Computed values

r²SCAN+rVV10 run on pristine W(110), reaction [C4H9S]* + Zr(NMe2)4 → NMe2* + [C4H9S]Zr(NMe2)3 (Zr(NMe2)4 = tetrakis(dimethylamido)zirconium) at a full inhibitor layer of butanethiol (bound by BuSH → C4H9S* + ½ H2; 6.1 per nm²), surface cell area 1.48 nm² (remark: not checked against measurements; an inhibitor lifts off the surface, over an unknown barrier; from a constrained structure, not a true saddle) finished: transition-state energy (relative to the separated reactants) = 7.51 eV, activation barrier (from the adsorbed state) = 7.98 eV
r²SCAN+rVV10 run on hydroxylated (-111) surface of monoclinic HfO2 with terminal and bridging OH coverages of 2.3 and 2.3 nm⁻², respectively, reaction [C6H6N]* + Ru(EtCp)2 → EtCp* + [C6H6N]Ru(EtCp) (Ru(EtCp)2 = bis(ethylcyclopentadienyl)ruthenium) at a full inhibitor layer of aniline (bound by aniline + OH* → C6H6N* + H2O; 4.6 per nm²), less one molecule per cell,, surface cell area 1.31 nm² (remark: not checked against measurements; from a constrained structure, not a true saddle) finished: transition-state energy (relative to the separated reactants) = 5.61 eV, activation barrier (from the adsorbed state) = 6.42 eV
rev-vdW-DF2//r²SCAN+rVV10 run on pristine Ru(0001), reaction Ru(tmm)(CO)3 → Ru(tmm)(CO)2* + CO* (Ru(tmm)(CO)3 = tricarbonyl(trimethylenemethane)ruthenium) at a full inhibitor layer of 1-hexene (bound by BuCHCH2 → C6H11* + ½ H2; 4.4 per nm²), surface cell area 1.57 nm² (remark: not checked against measurements; an unconfirmed saddle; the inhibitors move aside, over an unknown barrier; the top may be a constrained point on the way into the layer) finished: transition-state energy (relative to the separated reactants) = 0.38 eV, activation barrier (from the adsorbed state) = 0.82 eV, shift of the transition-state energy by the inhibitor (inhibited less uninhibited surface, each at its best site) = 3.71 eV
r²SCAN+rVV10 run on clean TiN(100), reaction [C4H10N]* + Mo(CO)6 → [C4H10N]Mo(CO)5* + CO at a full inhibitor layer of butylamine (bound by BuNH2 → C4H10N* + ½ H2; 5.6 per nm²), less one molecule per cell,, surface cell area 1.78 nm² (remark: not checked against measurements; from a constrained structure, not a true saddle) finished: transition-state energy (relative to the separated reactants) = 1.25 eV, activation barrier (from the adsorbed state) = 1.73 eV
r²SCAN+rVV10 run on amorphous SiO2 surface bearing 4.1 OH groups per nm², reaction O-H* + Ru(tmm)(CO)3 → O-Ru(CO)3(tmm·H)* (Ru(tmm)(CO)3 = tricarbonyl(trimethylenemethane)ruthenium) at a full inhibitor layer of octylphosphonic acid (bound by OctPO3H2 + OH* → PC8H18O3* + H2O; 4.1 per nm²), less one molecule per cell,, surface cell area 1.45 nm² (remark: not checked against measurements; an unconfirmed saddle; one patch of a glass that a learned potential made; the reference layer relaxed to a lower form; the slab has a lower form) finished: transition-state energy (relative to the separated reactants) = 1.42 eV, activation barrier (from the adsorbed state) = 1.98 eV, shift of the transition-state energy by the inhibitor (inhibited less uninhibited surface, each at its best site) = 1.26 eV
r²SCAN+rVV10 run on pristine Cu(111), reaction Mo(C6H6)2 → Mo(C6H6)* + C6H6*, surface cell area 0.88 nm² (remark: this method missed its lab check on barriers; a lower path may exist; a structure isn't fully relaxed; crowded by its periodic images) finished: transition-state energy (relative to the separated reactants) = 0.37 eV